Computed values

SiI2N(CH3)2* → N(CH3)2* + SiI2* on Si-terminated Mo3Si(110) by RPBE//rev-vdW-DF2 (remark: not checked against measurements) => reaction energy (each species adsorbed separately) 0.49 eV
the reaction CCHCH(O)CC* → CCCHO* + CHC* on Ru(10-15) by rev-vdW-DF2 (remark: not checked against measurements) => reaction energy (each species adsorbed separately) -0.69 eV
clean rutile GeO2(110) surface, etch step HCl(g) → Cl (on 1 Ge) + H (on 1 O) (HCl splitting its H-Cl bond, starting over Ge and O), 1.07 nm² supercell by RPBE//r2SCAN+rVV10 (remark: not checked against measurements; sensitive to the slab's thickness) => reaction energy (from the separated reactants to the product) -0.93 eV
surface step N(CH3)2* + O* → CH3NCH2* + OH* on the (110) face of molybdenum by rev-vdW-DF2 (remark: not checked against measurements) => reaction energy (each species adsorbed separately) 0.32 eV
aminated monoclinic HfO2(001), with 3.8 bridging NH2 and 3.8 bridging OH per nm², etch step *Hf + *NH2 + HI(g) → *Hf-I + NH3(g) (HI turning NH2 into NH3), 1.06 nm² cell by HSE06-D3(BJ)//r2SCAN+rVV10 (remark: not checked against measurements; the surface is metastable, as it has a lower form) => reaction energy (from the separated reactants to the separated products) -0.43 eV, reaction energy (from the separated reactants to the separated products, at the best site found) -0.59 eV, reaction energy (from the separated reactants to the adsorbed products, before desorption) -1.61 eV
reaction Al(acac)(CH3)* → Al(acac)* + CH3* on Co(0001), acac: acetylacetonate by rev-vdW-DF2 (remark: this method puts whole depositions too far uphill) => reaction energy (each species adsorbed separately) 0.04 eV
amorphous WO3 with an OH density of 4.1 nm⁻², as a model of native W oxide, reaction O-H* + Hf(NMe2)4 → O-Hf(NMe2)3* + HNMe2 (Hf(NMe2)4 = tetrakis(dimethylamido)hafnium) at a full inhibitor layer of (dimethylamino)trimethylsilane (bound by SiMe3(NMe2) + H* → SiC3H9* + C2H7N; 2.7 per nm²), less one molecule per cell,, 1.46 nm² surface unit cell by optB88-vdW//r2SCAN+rVV10 (remark: not checked against measurements; may be too low, as electrons probably enter the slab's coarsely sampled conduction band; one patch of a glass that a learned potential made) => reaction energy (from the separated reactants to the adsorbed products) -0.53 eV, reaction energy (from the separated reactants to the separated products) -0.41 eV
splitting of CHC(C)O* into co-products CCO* and CH* on the (111) face of copper by optB88-vdW//rev-vdW-DF2 (remark: not checked against measurements) => reaction energy (each species adsorbed separately) -0.84 eV
surface decomposition of SiBr2I* to SiBrI* + Br* on the Si termination of NbSi2(10-12) by rev-vdW-DF2 (remark: not checked against measurements) => reaction energy (each species adsorbed separately) -0.42 eV
dissociation of adsorbed CH3CH2CH2CH2 into adsorbed CH3CH2CH2CH and H on Ir(211) by r2SCAN+rVV10//rev-vdW-DF2 (remark: not checked against measurements) => reaction energy (each species adsorbed separately) -0.58 eV
elementary step Mo(NH2)I* → Mo(NH)I* + H* on β-Mo2N(001) (Mo/N termination) by r2SCAN+rVV10//rev-vdW-DF2 (remark: this method puts whole depositions too far uphill; the program warned about an electronic state) => reaction energy (each species adsorbed separately) 0.02 eV
CHNH2* decomposition to CNH2* + H* on the Si termination of C49-TiSi2(021) in the a < c < b cell setting by rev-vdW-DF2 (remark: not checked against measurements) => reaction energy (each species adsorbed separately) 0.16 eV
dried amorphous SiO2 with 1.4 × 10¹⁴ free OH/cm² and strained, exposed surface Si, reaction [C4H9S]* + Hf(NMe2)4 → NMe2* + [C4H9S]Hf(NMe2)3 (Hf(NMe2)4 = tetrakis(dimethylamido)hafnium) at a full inhibitor layer of butanethiol (bound by BuSH → C4H9S* + H*; 0.7 per nm²), 1.45 nm² surface unit cell by rev-vdW-DF2//r2SCAN+rVV10 (remark: not checked against measurements; one patch of a glass that a learned potential made; the slab has a lower form) => reaction energy (from the separated reactants to the adsorbed products) -0.86 eV
amorphous Al2O3, reaction Al-O + H2S → Al-SH + H-O of one molecule with one Al-O bond, lowest found in a search over such bonds by r2SCAN on r2SCAN+rVV10 geometries (remark: the same calculation in r2SCAN+rVV10 missed its lab check on reaction energies; a learned potential made the glass; the search is unsure in glasses with a metal; the attacked bond doesn't fully break) => reaction energy (from the free gas and the empty glass, negative if favourable) 0.51 eV
TaCl5(ads) → TaCl4(ads) + Cl(ads) on ε-TaN(10-11) (N termination) by rev-vdW-DF2 (remark: this method puts whole depositions too far uphill) => reaction energy (each species adsorbed separately) -1.78 eV
bare W(110), reaction C2H5S* → C2H5* + S* at a full inhibitor layer of diethyl sulfide (bound by Et2S → C2H5S* + C2H5*; 2.7 per nm²), 1.48 nm² cell by rev-vdW-DF2//r2SCAN+rVV10 (remark: r2SCAN+rVV10 missed its lab check on layers' densities and losses; the products may lie far above their lowest places) => reaction energy (to the adsorbed products) -0.79 eV
surface step CCHCHC* + O* → CCHCC* + OH* on the (211) face of rhodium by RPBE//rev-vdW-DF2 (remark: not checked against measurements) => reaction energy (each species adsorbed separately) 0.58 eV
Ti(NH)Br* → TiNBr* + H* on N/Ti-terminated TiN(100) by r2SCAN+rVV10//rev-vdW-DF2 (remark: this method puts whole depositions too far uphill) => reaction energy (each species adsorbed separately) 0.78 eV
surface decomposition of TiBr3* to TiBr2* + Br* on the Al termination of Al3Ti(110) by optB88-vdW//rev-vdW-DF2 (remark: this method puts whole depositions too far uphill; the program warned about an electronic state) => reaction energy (each species adsorbed separately) 0.20 eV
AlH3–N(CH3)3 bond cleavage in adsorbed AlH3(N(CH3)3), leaving AlH3* and N(CH3)3*, on the Al/Rh-terminated (110) surface of RhAl by rev-vdW-DF2 (remark: this method puts whole depositions too far uphill) => reaction energy (each species adsorbed separately) 0.31 eV
Al–F bond cleavage in Al(N(CH3)2)F* to give Al(N(CH3)2)* and F* on Al-terminated RuAl(100) by r2SCAN+rVV10//rev-vdW-DF2 (remark: this method puts whole depositions too far uphill) => reaction energy (each species adsorbed separately) 0.55 eV
clean Si(001)-(2×1), reaction GeH2(g) → GeH2* (addition to dangling bonds; the Ge atom bridges the two sites) at neighbouring atoms of two dimers in one row (bare Ge and bare Ge), surface cell area 2.36 nm² by RPBE//r2SCAN+rVV10 (remark: not checked against measurements; a state with two lone dangling bonds may have a lower, spin-polarized form) => reaction energy (from the separated reactants to the product) -1.66 eV
dissociation of adsorbed SiHCH3 into adsorbed SiCH3 and H on Ni(111) by RPBE//rev-vdW-DF2 (remark: not checked against measurements) => reaction energy (each species adsorbed separately) -0.32 eV
otherwise H-covered 4H-SiC(0001), reaction SiHCl3(g) → SiHCl2* + Cl* (dissociative adsorption) at two neighbouring top atoms (bare Si and bare Si), 0.98 nm² cell by HSE06-D3(BJ)//r2SCAN+rVV10 (remark: not checked against measurements; its electronic state is in doubt) => reaction energy (from the separated reactants to the product) -3.39 eV